Task: estimate the r²SCAN result for BeHg3S4 [I-42m, tetragonal].
Answer: formation energy -0.4 eV per atom